* F-on-S substitutional defect in suspended monolayer 2H-WS₂ subjected to 4% equibiaxial tension: rev-vdW-DF2 (remark: a lower bound, as the guest's own compounds aren't counted; not checked against measurements) formation energy when neutral (W-rich, with F from F2 gas) -1.13 eV, formation energy when neutral (S-rich, with F from F2 gas) 0.04 eV